{"compound": "La-Pd-Sn compound LaPd₄Sn₂", "space_group": "I4/mcm, tetragonal", "system": "(1 0 1) facet, 8.8-Å-thick slab", "method": "hybrid DFT (HSE06)", "electron work function [eV]": 3.98}
{"compound": "La-Zn-Ga compound LaZn₅Ga₂", "space_group": "Immm, orthorhombic", "system": "(0 1 0) facet, 14.1-Å-thick slab", "method": "DFT (PBEsol)", "electron work function [eV]": 4.16}
{"compound": "Mn-Fe-Ni compound MnFe₂Ni₃", "space_group": "Amm2, orthorhombic", "system": "(0 1 0) facet, 5.2-Å-thick slab", "method": "DFT-LDA", "electron work function [eV]": 4.56}
{"compound": "Zn2Al7", "space_group": "P-31m", "system": "(10-10) surface, 4.2 Å film", "method": "hybrid DFT (HSE06)", "electron work function [eV]": 4.33}
{"compound": "Ta₂Te₂Se", "space_group": "C2/m, monoclinic", "system": "2D sheet, 2-layer", "method": "rVV10", "electron work function [eV]": 4.87}
{"compound": "VMoN2", "space_group": "P-6m2", "system": "(11-20) surface, 4.2 Å film", "method": "r2SCAN+D3(BJ)-ATM", "electron work function [eV]": 3.99}
{"compound": "Ba₂CuO₄ (barium copper oxide)", "space_group": "I4/mmm, tetragonal", "system": "(0 0 1) facet, 12.8-Å-thick slab", "method": "rev-vdW-DF2", "electron work function [eV]": 3.41}
{"compound": "Ru-Cu-Al compound Ru₃CuAl₂", "space_group": "P3̄m1, trigonal", "system": "(101̄0) facet, 10.9-Å-thick slab", "method": "BEEF-vdW", "electron work function [eV]": 4.84}
{"compound": "Sc-Rh-Zn compound Sc₃Rh₄Zn", "space_group": "R3̄m, rhombohedral", "system": "(101̄0) facet, 6.4-Å-thick slab", "method": "hybrid DFT (HSE06)", "electron work function [eV]": 3.73}
{"compound": "Ti₆Al₂O (titanium aluminum oxide)", "space_group": "P3̄m1, trigonal", "system": "(0001) facet, 9.3-Å-thick slab", "method": "DFT (r2SCAN)", "electron work function [eV]": 4.52}
{"compound": "Fe2CoPt", "space_group": "I-4m2", "system": "(100) surface, 3.6 Å film", "method": "BEEF-vdW", "electron work function [eV]": 4.62}
{"compound": "NbPdTe₂ (niobium palladium telluride)", "space_group": "P2₁/c, monoclinic", "system": "2D sheet, 2-layer", "method": "rev-vdW-DF2", "electron work function [eV]": 4.52}
{"compound": "Mo-Ru compound Mo₂Ru₅", "space_group": "R3̄m, rhombohedral", "system": "(0001) facet, 15.5-Å-thick slab", "method": "r2SCAN+D3(BJ)-ATM+SOC", "electron work function [eV]": 4.75}
{"compound": "Ir-Ag-Zn compound IrAg₂Zn₈", "space_group": "Immm, orthorhombic", "system": "(0 1 0) facet, 10.1-Å-thick slab", "method": "r2SCAN+SOC", "electron work function [eV]": 4.43}
{"compound": "MgAgF₄ (magnesium silver fluoride)", "space_group": "P2₁/c, monoclinic", "system": "(0 0 1) facet, 13.5-Å-thick slab", "method": "DFT-LDA", "electron work function [eV]": 7.37}
{"compound": "Nb₅Pd₄As₄ (niobium palladium arsenide)", "space_group": "I4/m, tetragonal", "system": "(1 1 0) facet, 14.8-Å-thick slab", "method": "DFT (r2SCAN)", "electron work function [eV]": 4.13}
{"compound": "Zr-Ti-Ga compound Zr₂TiGa₂", "space_group": "P4/mbm, tetragonal", "system": "(1 0 0) facet, 3.5-Å-thick slab", "method": "DFT (PBEsol)", "electron work function [eV]": 3.89}
{"compound": "ScHf₂N₃ (scandium hafnium nitride)", "space_group": "P3̄m1, trigonal", "system": "(101̄0) facet, 5.5-Å-thick slab", "method": "SOGGA", "electron work function [eV]": 4.11}
{"compound": "NiV₂S₄ (nickel vanadium sulfide)", "space_group": "C2/m, monoclinic", "system": "(0 0 1) facet, 15.6-Å-thick slab", "method": "HSEsol", "electron work function [eV]": 5.42}
{"compound": "Au-In-Bi compound Au₃In₂Bi₂", "space_group": "C2/m, monoclinic", "system": "(1 1 0) facet, 8.1-Å-thick slab", "method": "mBEEF", "remark": "doubtful: the cells may differ in a second way, such as a distortion that only some of them made, so their differences needn't come from the stated change", "electron work function [eV]": 4.34}
{"compound": "Rh-Pd compound RhPd₅", "space_group": "Cmmm, orthorhombic", "system": "(0 1 0) facet, 11.6-Å-thick slab", "method": "WC", "electron work function [eV]": 5.06}
{"compound": "BaZnGa", "space_group": "P63/mmc", "system": "(11-20) surface, 6.5 Å film", "method": "DFT (r2SCAN)", "electron work function [eV]": 2.92}
{"compound": "Ag-In compound AgIn₅", "space_group": "Cmmm, orthorhombic", "system": "(0 1 0) facet, 6.5-Å-thick slab", "method": "hybrid DFT (HSE06)", "remark": "doubtful", "electron work function [eV]": 4.23}
{"compound": "Ca-La-Zn compound Ca₂LaZn₃", "space_group": "P4/mmm, tetragonal", "system": "(1 1 0) facet, 10.2-Å-thick slab", "method": "DFT (PBEsol)", "electron work function [eV]": 2.97}